First-principles data

V2FePt3 (space group P2/c) | r2SCAN | atomic volume: 14 Å^3/atom
Ba2Cr5O10 (space group C2/m) | r2SCAN | atomic volume: 14 Å^3/atom